{"formula": "AgCuSn", "sg": "P-6m2", "xc": "r2SCAN", "DOS near E_F (about ±0.2 eV) [states/eV per atom]": 0.262, "average Fermi velocity [10⁵ m/s]": 10.11}
{"formula": "Mn3Pt2", "sg": "P4/mmm", "case": "under uniaxial strain of +2% in the [100] direction, other dimensions fixed", "xc": "r2SCAN", "remark": "not the ground state", "DOS near E_F (about ±0.2 eV) [states/eV per atom]": 0.413, "near-E_F spin polarization [%]": -38.04, "maximum local spin moment [μB]": 4.177}
{"formula": "Al3Ir2PtTi3", "sg": "P-62m", "xc": "PBEsol", "DOS near E_F (about ±0.2 eV) [states/eV per atom]": 0.429, "Voigt–Reuss–Hill shear modulus [GPa]": 84.11, "Young's modulus (Voigt–Reuss–Hill average) [GPa]": 219.3, "elastic constant C11 [GPa]": 317.5, "elastic constant C12 [GPa]": 149.7, "elastic constant C13 [GPa]": 133.7}
{"formula": "PdCu7", "sg": "Fm-3m", "xc": "LDA", "DOS near E_F (about ±0.2 eV) [states/eV per atom]": 0.282}